DFT results

formula & system & functional & remark & (+5/+3) charge transition level above the VBM of monoclinic HfO2 [eV] & (+3/+2) charge transition level above the VBM of monoclinic HfO2 [eV] \\
\hline
oxygen vacancy with an added nitrogen atom near the interface of monoclinic HfO2(001) deposited on amorphous SiO2 & 1.5 Å from interface 1, on the monoclinic HfO2 side & HISS & one site in one model; the defect moves or rebonds away from this site; includes a wider rearrangement of the stack; the same calculation in HSE06 missed its lab check & 0.90 & 1.71 \\